Simulation summary

- amorphous InZnO_x (In/Zn = 1/3), O atom (bonded to 1 In and 3 Zn; 3.88 Å from the defect) at interstitial H (charge -1; as H on metal; nearest metals Zn at 1.6 Å, In at 1.9 Å, Zn at 2.4 Å, Zn at 3.1 Å and Zn at 3.4 Å): r2SCAN meta-GGA (remark: such values missed their lab check; a learned potential made the glass; usually not the lowest form at this charge) NQCC C_Q for ¹⁷O -2.52 MHz, quadrupole asymmetry parameter η 0.60
- amorphous mixed oxide of indium, gallium and zinc in the atomic proportions 2:1:2, O atom (bonded to 1 In and 2 Ga; 2.70 Å from the defect) at an O vacancy (charge 0; the missing O was bonded to 2 Ga and 1 Zn; nearest metals Ga at 1.3 Å, Zn at 1.9 Å, Ga at 2.7 Å, Zn at 2.8 Å and In at 3.4 Å): LAK on r2SCAN geometries (remark: such values missed their lab check; a learned potential made the glass; includes a lasting rearrangement of the glass) NQCC C_Q for ¹⁷O 5.55 MHz
- amorphous InGaO_x (In/Ga = 1/1), O atom (bonded to 1 In and 2 Ga; 2.65 Å from the defect) at an O vacancy holding one H (charge +1; as H on metal; the missing O was bonded to 3 In and 1 Ga; nearest metals Ga at 1.9 Å, In at 2.3 Å, In at 2.6 Å, In at 2.7 Å and Ga at 3.6 Å): LAK on r2SCAN geometries (remark: such values missed their lab check; a learned potential made the glass) NQCC C_Q for ¹⁷O 4.64 MHz
- amorphous InZnO_x (In/Zn = 1/5), O atom (bonded to 2 In and 2 Zn; 3.27 Å from the defect) at an O vacancy holding one H (charge -1; as H on metal; the missing O was bonded to 4 Zn; nearest metals Zn at 1.7 Å, Zn at 1.8 Å, Zn at 1.9 Å, Zn at 2.1 Å and Zn at 3.2 Å): r2SCAN meta-GGA (remark: such values missed their lab check; a learned potential made the glass; it may ionize in a larger cell; metals trap two of the electrons, and in HSE06 such forms are almost never as stable as charge +1; the sign means little, as η is near 1) NQCC C_Q for ¹⁷O 2.44 MHz, quadrupole asymmetry parameter η 1
- amorphous mixed oxide of indium, gallium and zinc in the atomic proportions 3:1:1, O atom (bonded to 3 In and 1 Zn at 2.03 to 2.24 Å), undefected host, quenched structure no. 7: LAK on r2SCAN geometries (remark: such values missed their lab check; a learned potential made the glass) NQCC C_Q for ¹⁷O 2.07 MHz
- amorphous In-Ga-Zn oxide (In:Ga:Zn = 5:1:3), O atom (bonded to 2 In and 2 Zn at 1.97 to 2.20 Å), defect-free, quenched sample 6: LAK on r2SCAN geometries (remark: such values missed their lab check; a learned potential made the glass) NQCC C_Q for ¹⁷O 1.92 MHz
- amorphous In-Ga-Zn oxide (In:Ga:Zn = 1:3:6), O atom (bonded to 4 Zn; 3.98 Å from the defect) at an O vacancy holding one H (charge +1; as H on metal; the missing O was bonded to 1 Ga and 2 Zn; nearest metals Zn at 1.8 Å, Ga at 1.8 Å, Ga at 2.8 Å, Zn at 2.9 Å and Zn at 3.4 Å): HSE06 on r2SCAN geometries (remark: such values missed their lab check; a learned potential made the glass) NQCC C_Q for ¹⁷O 2.82 MHz
- amorphous In-Ga oxide (In:Ga = 1:5), O atom (bonded to 3 Ga; 2.39 Å from the defect) at interstitial H (charge -1; as H on metal; nearest metals Ga at 1.6 Å, Ga at 1.9 Å, Ga at 2.6 Å, Ga at 2.9 Å and Ga at 3.0 Å): HSE06 on r2SCAN geometries (remark: such values missed their lab check; a learned potential made the glass; usually not the lowest form at this charge) NQCC C_Q for ¹⁷O 4.93 MHz
- amorphous In-Ga-Zn oxide (In:Ga:Zn = 3:2:1), O atom (bonded to 2 In and 2 Ga; 2.53 Å from the defect) at an O vacancy holding one H (charge -1; as H on metal; the missing O was bonded to 2 In and 2 Ga; nearest metals Ga at 1.6 Å, Ga at 1.7 Å, In at 2.5 Å, In at 2.9 Å and In at 3.5 Å): LAK on r2SCAN geometries (remark: such values missed their lab check; a learned potential made the glass; metals trap two of the electrons, and in HSE06 such forms are almost never as stable as charge +1; includes a lasting rearrangement of the glass) NQCC C_Q for ¹⁷O 3.56 MHz
- amorphous In-Ga-Zn oxide (In:Ga:Zn = 5:1:6), O atom (bonded to 3 In; 2.68 Å from the defect) at an O vacancy holding one H (charge +1; as H on metal; the missing O was bonded to 3 In and 1 Ga; nearest metals Ga at 1.7 Å, In at 2.4 Å, In at 2.4 Å, In at 2.8 Å and Zn at 3.5 Å): HSE06 on r2SCAN geometries (remark: such values missed their lab check; a learned potential made the glass) NQCC C_Q for ¹⁷O 5.29 MHz
- amorphous InZnO_x (In/Zn = 1/2), O atom (bonded to 2 In and 2 Zn; 3.25 Å from the defect) at an O vacancy (charge 0; the missing O was bonded to 2 In and 2 Zn; nearest metals Zn at 1.5 Å, Zn at 1.6 Å, In at 2.3 Å, In at 2.6 Å and Zn at 2.9 Å): r2SCAN meta-GGA (remark: such values missed their lab check; a learned potential made the glass) NQCC C_Q for ¹⁷O -2.50 MHz, quadrupole asymmetry parameter η 0.69
- amorphous GaZnO_x (Ga/Zn = 1/1), O atom (neighbours Ga at 1.83 Å (which has 4 O), Zn at 1.92 Å (4 O), Zn at 2.00 Å (3 O); 3.23 Å from the defect) at an O vacancy (charge 0; the missing O was bonded to 4 Zn; nearest metals Zn at 1.8 Å, Zn at 1.8 Å, Zn at 1.9 Å, Zn at 3.0 Å and Ga at 3.3 Å): LAK on r2SCAN geometries (remark: such values missed their lab check; a learned potential made the glass) NQCC C_Q for ¹⁷O 5.10 MHz, quadrupole asymmetry parameter η 0.42
- amorphous GaZnO_x (Ga/Zn = 1/5), O atom (bonded to 1 Ga and 2 Zn at 1.85 to 1.98 Å), undefected host, quenched structure no. 6: r2SCAN with semicore states (remark: such values missed their lab check; a learned potential made the glass) NQCC C_Q for ¹⁷O 4.14 MHz
- amorphous mixed oxide of indium, gallium and zinc in the atomic proportions 10:1:1, O atom (bonded to 4 In; 3.25 Å from the defect) at interstitial H (charge -1; as a hydroxyl; nearest metals In at 2.7 Å, In at 2.8 Å, In at 2.8 Å, In at 3.0 Å and In at 3.0 Å): LAK on r2SCAN geometries (remark: such values missed their lab check; a learned potential made the glass; metals trap two of the electrons, and in HSE06 such forms are almost never as stable as charge +1; includes a lasting rearrangement of the glass) NQCC C_Q for ¹⁷O 3.55 MHz
- amorphous GaZnO_x (Ga/Zn = 5/1), O atom (bonded to 2 Ga and 1 Zn; 3.62 Å from the defect) at interstitial H (charge -1; as a hydroxyl; nearest metals Ga at 2.3 Å, Ga at 2.4 Å, Ga at 2.6 Å, Ga at 2.7 Å and Zn at 3.1 Å): LAK on r2SCAN geometries (remark: such values missed their lab check; a learned potential made the glass; metals trap two of the electrons) NQCC C_Q for ¹⁷O 4.90 MHz
- amorphous GaZnO_x (Ga/Zn = 1/2), O atom (bonded to 3 Zn; 3.95 Å from the defect) at an O vacancy (charge +2; the missing O was bonded to 1 Ga and 2 Zn; nearest metals Zn at 2.4 Å, Ga at 2.4 Å, Zn at 3.0 Å, Zn at 3.2 Å and Zn at 3.5 Å): r2SCAN meta-GGA (remark: such values missed their lab check; a learned potential made the glass) NQCC C_Q for ¹⁷O 4.41 MHz, quadrupole asymmetry parameter η 0.08